{"compound": "GeTe2O6", "space_group": "P21/c", "method": "r2SCAN", "density ρ [g/cm^3]": 5.123, "average nearest-neighbour interatomic distance [angstrom]": 1.884, "lattice parameter a [angstrom]": 5.246, "lattice parameter b [angstrom]": 7.112, "length of lattice vector c [angstrom]": 8.934, "interaxial angle β in the conventional cell [°]": 124.5}